First-principles data

With ωB97X-D3(BJ), we obtain for gaseous ZrCp2Cl⁺ (singlet, cation of: chlorobis(cyclopentadienyl)zirconium) a zero-point energy of 4.695 eV.

Calculations on the reaction [C6H5S]* + Hf(NMe2)4 → NMe2* + [C6H5S]Hf(NMe2)3 (Hf(NMe2)4 = tetrakis(dimethylamido)hafnium) at a full inhibitor layer of benzenethiol (bound by PhSH + OH* → C6H5S* + H2O; 4.2 per nm²) on non-crystalline HfO$_{2}$ with 6.7 surface OH groups per square nanometer (cell footprint 1.19 nm²) with optB88-vdW//r2SCAN+rVV10 (remark: not checked against measurements; one patch of a glass that a learned potential made) yield a reaction energy (from the separated reactants to the adsorbed products) of -0.89 eV and a reaction energy (from the separated reactants to the separated products) of 0.14 eV.

Calculations on an O vacancy near the interface of monoclinic-phase HfO$_{2}$(001) on an amorphous SiO$_{2}$ layer (d = 0.5 Å from interface 2 into m-HfO$_{2}$) with TASK (remark: one site in one model; shallow levels aren't counted; includes a wider rearrangement of the stack) yield a stable charge with the Fermi level at the VBM of monoclinic HfO2 of 2 e and a stable charge with the Fermi level at the CBM of monoclinic HfO2 of -2 e.

Calculations on an added Cl atom (bonded to 1 Si at 2.06 Å; 0.8 Å into the amorphous SiO2 from the interface) at a Si dangling bond (backed by three Si, a model of the Pb1 centre) with added Cl (charge 0; at the interface) in a stack of SiO2 on Si(001) with r2SCAN ΔSCF on HSE06 geometries (remark: atoms' shifts narrowly missed their lab check; one small model of the interface) yield a core-level Cl 2p3/2 binding energy (from the valence band maximum of Si, calibrated to one measured line) of 198.69 eV.

With binary-encounter-Bethe (BEB) theory on Hartree-Fock orbitals with an ωB97M-V threshold, we obtain for gaseous Sb(iPr)Cl2 (name: dichloro(isopropyl)antimony) (remark: not checked against measurements) an electron-impact ionization rate coefficient (Maxwellian electrons, kT = 2 eV) of 4.2e-16 m³/s, an electron-impact ionization rate coefficient (Maxwellian electrons, kT = 3 eV) of 3.6e-15 m³/s, an electron-impact ionization rate coefficient (Maxwellian electrons, kT = 5 eV) of 2.4e-14 m³/s and an electron-impact ionization rate coefficient (Maxwellian electrons, kT = 10 eV) of 1.3e-13 m³/s.

Calculations on a wurtzite GaN (10$\bar{1}$0) slab model (space group P63mc, 6 cation layers, no substrate) (2×1 supercell, 2 NH$_{3}$ adsorbed on each surface per 33 Å² cell) with PBEsol on r2SCAN+rVV10 geometries (remark: not checked against measurements; sensitive to the arrangement of H) yield a magnitude of the difference between its faces' vacuum levels of 0.00 eV.

With transition-state theory on HSE06-D3(BJ)//r2SCAN+rVV10, we obtain for MoO2Cl2 adsorbed on a full inhibitor layer of butanoic acid (bound by nPrCOOH + NH2* → C4H7O2* + NH3; 4.3 per nm²), less one molecule per cell, on non-crystalline Si$_{3}$N$_{4}$ with 4.3 surface NH$_{2}$ and 4.3 surface NH per square nanometer (lateral cell area 1.16 nm², under 10 Pa of gas) (remark: not checked against measurements; one patch of a glass that a learned potential made; the slab has a lower form; with estimated vibrations) a log10 of the equilibrium fractional coverage by the intact molecule, ignoring reactions (400 °C) of -7.0.

With transition-state theory on r2SCAN+rVV10, we obtain for the reaction [C5H7O2]* + Mo(NMe2)4 → NMe2* + [C5H7O2]Mo(NMe2)3* (Mo(NMe2)4 = tetrakis(dimethylamido)molybdenum) at a full inhibitor layer of acetylacetone (enol) (bound by Hacac → C5H7O2* + ½ H2; 3.3 per nm²), less one molecule per cell, on clean Mo(110) (lateral cell area 1.54 nm², under 10 Pa of gas) (remark: not checked against measurements; an unconfirmed saddle; the reference layer relaxed to a lower form; with estimated vibrations) a log10 of the prefactor of the reaction from the adsorbed state in s⁻¹ (250 °C) of 9.4 and a log10 of the rate constant of the reaction from the adsorbed state in s⁻¹ (250 °C) of -19.8.

With PBEsol on rescaled r2SCAN geometries, we obtain for a free-standing 1.9 nm thick (110) film of RuAl (space group Pm-3m) (9 atomic layers, with 7.9 O atoms/nm² adsorbed in an ordered layer on the top face) (remark: functionals differ widely on its moments) a largest atomic magnetic moment of 0.00 μB.

With DFT-HSE06, we obtain for Cu$_{6}$Sr$_{2}$P$_{5}$ (space group No. 139) (cell and coordinates from the r²SCAN meta-GGA) a product ρλ of resistivity and mean free path (constant mean free path, along a) of 30.9 ×10⁻¹⁶ Ω m², a product ρλ of resistivity and mean free path (constant mean free path, along c) of 44.8 ×10⁻¹⁶ Ω m² and a product ρλ of resistivity and mean free path (constant mean free path, from the conductivity's mean over directions) of 34.5 ×10⁻¹⁶ Ω m².

Calculations on surface decomposition of CH$_{3}$CCHCCH$_{2}$* to CH$_{3}$CCHCCH* + H* on the Si termination of NiSi$_{2}$(111) with rev-vdW-DF2 (remark: not checked against measurements) yield a reaction energy (each species adsorbed separately) of 0.55 eV.

Calculations on CN adlayer on the Cu(111) surface (0.9 nm² of surface per periodic cell) with r2SCAN+rVV10//rev-vdW-DF2 (remark: a forced packing, past saturation) yield a mean formation energy per adsorbate (14.4 per nm², against CH4(g), NH3(g) and H2(g)) of 4.30 eV.

Calculations on a C atom (in C4H10Ga; bonded to 2 H, C and Ga; one of 2 alike) of reacted GaEt3 (split into C4H10Ga (on Si) and C2H5 (on Si)) on pristine p(2×2)-reconstructed Si(100) with buckled dimers (0.85 nm⁻² coverage) with r2SCAN ΔSCF on r2SCAN+rVV10 geometries (remark: not checked against measurements; other products may be lower) yield a core-level C 1s binding-energy shift (relative to C bonded to 2 H, C and Ga in gaseous GaEt3) of -0.75 eV, an initial-state part of the C 1s shift (relative to C bonded to 2 H, C and Ga in gaseous GaEt3) of 0.79 eV and a final-state (screening) part of the C 1s shift (relative to C bonded to 2 H, C and Ga in gaseous GaEt3) of -1.54 eV.

With DFT-HSE06, we obtain for substitutional N at the O site in low-density amorphous InGaZnO$_{4}$ (ρ = 5.24 g/cm³) (O site, originally CN = 3 with r(O–Ga) = 1.86, 1.88 Å and r(O–Zn) = 2.04 Å) (remark: a learned potential made the glass; not checked against measurements, and a related check on crystals missed; one site in one model) a transition level above valence band (+1/-1) of 1.66 eV.

Calculations on germanium dangling bond with two Ge neighbors and one O neighbor, near the interface between Ge(001) and Al$_{2}$O$_{3}$ (0.3 Å into the Ge from interface 2, the lower (001) face of Ge against Al2O3, total charge +1, reaction: among the atoms of Ge-H + H in a bond of the channel, a step that breaks Ge-H, Ge-H, Ge-H and O-Al and forms Ge-H, Ge-Ge and O-H) with r2SCAN + harmonic transition-state theory (remark: one path at one site in one model; a more direct path may be much lower; more than one step, with one saddle converged; only H's modes are counted; no tunnelling; not checked against measurements) yield a kinetic isotope effect on the forward rate, hydrogen over deuterium (at 125 °C) of 2.1, a kinetic isotope effect on the forward rate, hydrogen over deuterium (at 400 °C) of 1.7, a kinetic isotope effect on the reverse rate, hydrogen over deuterium (at 125 °C) of 5.2 and a kinetic isotope effect on the reverse rate, hydrogen over deuterium (at 400 °C) of 2.6.

With HSE06 (relaxed in HSE06), we obtain for a single Cl-for-O substitution in an amorphous oxide with cation composition In:Ga:Zn = 1:3:2 (nearest neighbors of the original O atom: Ga (1.84 Å), Zn (1.98 Å), Ga (2.01 Å), Zn (2.16 Å), E$_{F}$ = E$_{C}$, vs. ½Cl$_{2}$ and ½O$_{2}$) (remark: a learned potential made the glass; not checked against measurements; one site in one model; the ion has left its site, so it's more like an interstitial near a neutral vacancy) a formation energy (charge -1) of 3.60 eV.

With scalar-relativistic MP2, we obtain for a pair of neutral B and Xe atoms in vacuum (lowest-energy state found, zero impact parameter, as a function of c.m. collision energy) (remark: not checked against measurements; less sure, as one determinant describes the pair poorly) a distance of closest approach (at 300 eV) of 0.639 Å.

With PBE0-D3(BJ) on r2SCAN+rVV10 geometries, we obtain for one Ne atom in Al$_{2}$O$_{3}$ in non-crystalline form (most stable site in a single supercell, center 2.49 Å from the nearest unperturbed host atom, shortest guest–host distance d(Ne–Al) = 2.62 Å) (remark: not checked against measurements; a learned potential made the glass) a solution energy (from the free gas, negative if bound) of 0.21 eV.

With rev-vdW-DF2, we obtain for the reaction CHNH2* → CNH2* + H* on Si-terminated ZrSi2(021) (axes c < a < b) a C-H distance in the transition state (breaking bond) of 1.59 Å, a magnitude of the transition state's imaginary frequency (rigid slab) of 1173 cm-1, a net Bader charge on the adsorbate in the transition state of -1.32 e and a zero-point correction to the forward barrier of -0.16 eV.

Calculations on the reaction C4H9S* + H* → BuSH at a full inhibitor layer of butanethiol (bound by BuSH + OH* → C4H9S* + H2O; 2.7 per nm²) on amorphous TiO2 with 4.1 OH per nm² (1.46 nm² cell) with transition-state theory on HSE06-D3(BJ)//r2SCAN+rVV10 (remark: r2SCAN+rVV10 missed its lab check on layers' densities and losses; a higher saddle may lie on the way; one patch of a glass that a learned potential made; the loss may only thin the layer; the reference surface relaxed to a lower form) yield a log10 of the net rate per site in s⁻¹, ignoring competing reactions (150 °C) of 2.9, a log10 of the net rate per site in s⁻¹, ignoring competing reactions (250 °C) of 4.8, a log10 of the net rate per site in s⁻¹, ignoring competing reactions (350 °C) of 6.1 and a log10 of the net rate per site in s⁻¹, ignoring competing reactions (450 °C) of 7.0.

With DD-RSH-CAM, we obtain for the Sn$_{\mathrm{Mg}}$ defect in periclase (MgO) (remark: a further charge may be stable) a highest stable charge of 2 e and a lowest stable charge of 0.00 e.

Calculations on gaseous InF(NMe2)2 with ωB97M-V//r2SCAN+rVV10 (remark: only r2SCAN+rVV10 has a lab check's verdict) yield a dimerisation energy (per dimer, negative if bound) of -2.42 eV.

Calculations on 1,2,4-triazole adsorbed on α-cristobalite SiO2(101) with 4.9 single silanols per nm² (molecularly adsorbed at 0.61 per nm²) with RPBE-D3//r2SCAN+rVV10 (remark: the same calculation in r2SCAN+rVV10 missed its lab check) yield an adsorption energy (negative if bound) of -0.99 eV.

With DFT-r2SCAN, we obtain for an In atom (bonded to 5 O and 1 H; to 6 O without the defect; 2.32 Å from the defect) at an O vacancy holding one H (charge +1; as H on metal; the missing O was bonded to 2 In and 2 Ga; nearest metals Ga at 1.8 Å, Ga at 2.0 Å, In at 2.3 Å, In at 2.4 Å and Ga at 3.4 Å) in amorphous In-Ga-Zn oxide (In:Ga:Zn = 4:1:1) (remark: not checked against measurements; a learned potential made the glass; without the cell's charged background, about 0.2 eV higher per unit of positive charge; with the core hole its sign may differ) an initial-state In 1s binding-energy shift (relative to its element's mean in the defect-free film) of 0.09 eV and an initial-state In 1s binding-energy shift (relative to the same atom without the defect) of 0.43 eV.

Calculations on the gas-phase dissociative electron attachment e⁻ + TiCl3(acac) → TiCl3 + acac⁻ (acac: acetylacetonato) with r2SCAN-D4//ωB97X-D3(BJ) (remark: not checked against measurements) yield a thermochemical threshold energy at 0 K of 1.37 eV.

With r2SCAN with HSE06 band edges, we obtain for the I$_{\mathrm{Ge}}$ defect in zinc-blende Ge$_{0.5}$Si$_{0.5}$ (under the most favourable growth conditions for the dopant, Δμ_I = -1.06 eV and Δμ_Ge = 0 eV relative to the elemental phases) (remark: an unsure finite-size correction; not checked against measurements) a formation energy with Fermi level at valence band top (charge +3) of 4.41 eV.

With r2SCAN-D4//ωB97X-D3(BJ), we obtain for the gas-phase dissociative ionization e⁻ + CrOF2 → CrF2⁺ + O + 2 e⁻ (remark: not checked against measurements) a thermochemical threshold energy at 0 K of 15.03 eV.

With LAK on r2SCAN geometries, we obtain for an O atom (bonded to 3 In; 2.59 Å from the defect) at interstitial H (charge -1; as H on metal; nearest metals In at 1.8 Å, In at 2.0 Å, In at 2.8 Å, In at 3.2 Å and In at 3.3 Å) in am-In$_{2}$O$_{3}$ (remark: such values missed their lab check; a learned potential made the glass; usually not the lowest form at this charge) a quadrupole coupling C_Q of ¹⁷O of 5.22 MHz.

With DFT-HSE06, we obtain for Ge on Te's site in free-standing monolayer 2H-MoTe2 (remark: such sites, shapes and spins missed their lab check) a net spin moment (charge +1) of 1 μB, a distance from the Ge atom to its nearest neighbour, Mo (charge +1) of 2.49 Å, a Bader charge of the Ge atom (charge +1) of 0.00 e, a net spin moment (charge 0) of 0.0 μB, a distance from the Ge atom to its nearest neighbour, Mo (charge 0) of 2.49 Å and a Bader charge of the Ge atom (charge 0) of 0.01 e.

Calculations on the gas-phase insertion Ti(CH3)Cl3 + SiH2 → Ti(SiH2CH3)Cl3 with ωB97X-D3(BJ) yield a Ti-C distance (reacting bond in the first reactant) of 2.01 Å, a Ti-C Mayer bond order (reacting bond in the first reactant) of 1.20 and a Hirshfeld charge on the Ti in the first reactant of 0.45 e.

Calculations on heavily bismuth-doped germanium (Fd-3m, 3.12% of sites substituted, 1.4×10²¹ cm⁻³) (periodic dopants in charge state q = 0, undoped lattice parameters from r2SCAN, w/o SOC, CB edge taken as E$_{c}$(L)) with TASK on r2SCAN geometries (remark: the same calculation in HSE06 missed its lab check; the sampled k-points may miss some valleys) yield a rise of the absorption edge (undoped host with as many electrons in jellium) of 0.659 eV, an optical effective mass (undoped host with as many electrons in jellium) of 0.193 m_e and a unscreened plasma energy (undoped host with as many electrons in jellium) of 3.12 eV.

Calculations on an O atom (bonded to 2 Ga and 1 Zn at 1.85 to 1.93 Å) in amorphous ternary oxide containing gallium and zinc in a mole ratio of 5 to 1 (pristine, quenched model 1) with LAK on r2SCAN geometries (remark: such values missed their lab check; a learned potential made the glass) yield a quadrupole coupling C_Q of ¹⁷O of 5.37 MHz.